Simulation summary

Calculations on AlMg2SbN4 (space group I-4, tetragonal) with r2SCAN+rVV10 yield a bulk modulus K of 149 GPa. With DFT (r2SCAN), we obtain for Ag2ZnSiO4 (space group P21/c) a bulk modulus K of 100 GPa. Calculations on Be4CuCoFe2 (space group P4/mmm, tetragonal) with DFT (r2SCAN) yield a bulk modulus K of 157 GPa. Calculations on W4PbO12 (space group Im-3m, cubic) with DFT (r2SCAN) yield a bulk modulus K of 244 GPa. With DFT (r2SCAN), we obtain for V5TiB8 (space group P-4m2, tetragonal) a bulk modulus K of 287 GPa. With r2SCAN+rVV10, we obtain for Sc3AsSeS (space group P3m1, trigonal) a bulk modulus K of 96 GPa. With DFT (r2SCAN), we obtain for BN (space group P63/mmc, hexagonal) a bulk modulus K of 128 GPa. In the lab, it shows a bulk modulus of 36.5 GPa (hexagonal). Calculations on TaCa2Si6N11 (space group P4bm, tetragonal) with DFT (r2SCAN) yield a bulk modulus K of 131 GPa.